Calculated properties

compound & system & method & remark & result \\
\hline
boron diffusion from below toward the Mo(110) surface & initial state: most stable subsurface site down to 2.15 Å, final state: most stable surface site, 1.8 B atoms nm⁻² & r2SCAN+rVV10 on rescaled rev-vdW-DF2 geometries & not checked against measurements & overall barrier (without zero-point energy) 0.57 eV \\
aqueous cleavage of the Si-O bond of Si(CH3)-O at a corner of the cage Si4O6, whose other corners bear H (a cluster model of a low-k organosilicate) by acid hydrolysis with H3O⁺ & 3 extra explicit H2O, [etchant] = 1 M, direct route, no adduct & B3LYP-D4/C-PCM & this method missed its lab check; probably too high, as the hydronium must stay beside the bond & Gibbs energy rise at 25 °C (between the two points that set ωB97M-V's barrier) 76.3 kJ/mol \\